First-principles data

formula  system  functional  rise of the AlF (at 7.27 fs) [Å]  rise of the AlF (at 15.98 fs) [Å]  rise of the AlF (at 24.77 fs) [Å]  rise of the AlF (at 36.08 fs) [Å]  rise of the AlF (at 47.72 fs) [Å]  rise of the AlF (at 59.19 fs) [Å]
pristine Al(100) after an uptake of 12.6 F atoms nm⁻²  recoil ejection of AlF from the surface, kick along the outward normal to the group AlF as a whole with ligands that it shared with its neighbours, which has 5 Al-F, 2 Al-Al and 1 F-Al bonds to the surface and whose Al lies 1.16 Å below the highest atom, 1.27 nm² cell at 0 K, one trajectory after a recoil of 13.35 eV  r2SCAN molecular dynamics  0.53  1.05  1.50  2.03  2.54  3.01